{"formula": "(11-20)-oriented Cu2Nb surface", "sg": "P6/mmm, hexagonal", "case": "t_film = 8.5 Å", "xc": "r2SCAN+SOC", "surface formation energy [J/m2]": 2.40}